CaHfSiO5 [C2/c] / r2SCAN shifted to the HSE06 gap / refractive index at 589 nm (nearly perpendicular to the bc plane) 1.78 / refractive index at 589 nm (along b) 1.81 / refractive index at 589 nm (at 8° from c) 1.83
cubic K2TeBr6 [Fm-3m] / r2SCAN+rVV10 / energy above hull 23 meV/atom / cohesive energy 2.60 eV/atom / density 3.80 g/cm³ / formation energy with spin-orbit coupling -1.124 eV/atom
CaInGaO4 [Cmcm] / hybrid DFT (HSE06) / theoretical least direct gap 3.12 eV / theoretical band gap with spin-orbit coupling 3.12 eV
BaSrCuO3 [C2/m] / r2SCAN+U / nearest neighbours (Cu–O) 1.95 Å / nearest neighbours (Sr–O) 2.53 Å / nearest neighbours (Ba–O) 2.63 Å
Ti2PdPt [P4/mmm] / DFT (r2SCAN) / absorption of a small sphere in water (400 to 700 nm) 17 μm²/μm³ / absorption of a small sphere in water (700 to 1350 nm) 4.7 μm²/μm³
Y3Cu4Zn4 [Immm] / DFT (r2SCAN) / interband ε2 (3 eV) 8.4 / interband ε2 (5 eV) 5.7
MoNi12Al3 [P4/mmm] / DFT (r2SCAN) / plasma frequency 2.11 eV / rms Fermi velocity 2.11 ×10⁵ m/s / resistivity times mean free path 29.0 ×10⁻¹⁶ Ω m² / lowest plasma frequency 1.38 eV / highest plasma frequency 2.39 eV / resistivity times mean free path along best axis 22.3 ×10⁻¹⁶ Ω m²
La6RhTe2 [P-62m] / r2SCAN+rVV10 / nearest neighbours (La–Rh) 2.93 Å / nearest neighbours (La–Te) 3.34 Å
ZrRuC [P-62m] / DFT (r2SCAN) / resistivity times mean free path along worst axis 50.8 ×10⁻¹⁶ Ω m²
SrAgAu2Al2 [P-3m1] / DFT (r2SCAN) / elastic constant (C11) 154 GPa / elastic constant (C12) 65.4 GPa / elastic constant (C13) 39.9 GPa / elastic constant (C33) 100 GPa / elastic constant (C44) 30.3 GPa / elastic constant (C14) 0.9 GPa
Sc6P2S3 [C2/m] / DFT (r2SCAN) / elastic constant (C46) 18.5 GPa
CuNiGe2O6 [C2/c] / r2SCAN+U / bulk modulus 123 GPa